[GGA-PBEsol] zirconium platinum silicide ZrPtSi in Pnma, (112) slab: work function = 4.36 eV
[r²SCAN] Mg-Au-In compound Mg₆AuIn₃ in P2₁/m, (113) slab: work function = 3.85 eV
[GGA-PBEsol] strontium titanium tantalum carbide SrTi₇Ta₈C₁₆ in P1̄, (132) slab: work function = 3.53 eV
[r²SCAN] platinum silicide Pt₃Si₂ in Cmcm, (110) slab: work function = 4.98 eV
[r²SCAN] Ce-Rh compound Ce₃Rh₄ in R3̄, (415̄0) slab: work function = 3.28 eV
[r²SCAN] Li2Pt3B in P4332, (110) surface: work function = 3.91 eV
[r²SCAN] V-Mn-Ga compound V₆MnGa in R3̄m, (112̄3) slab: work function = 4.14 eV
[r²SCAN] Zr-Nb-Re compound Zr₂Nb₃Re in R3̄m, (011̄5) slab: work function = 3.69 eV
[r²SCAN] Pr-Eu-Pd compound PrEuPd₄ in F4̄3m, (110) slab: work function = 3.50 eV
[r²SCAN] scandium zirconium titanium boride Sc₈ZrTi₉B₃₆ in R3̄m, (011̄2) slab: work function = 4.04 eV
[r²SCAN] CoPd2Te2 in Ibam, (010) surface: work function = 4.62 eV
[r²SCAN] Zr-Ni-Al compound Zr₂NiAl₃ in R3̄m, (112̄0) slab: work function = 4.17 eV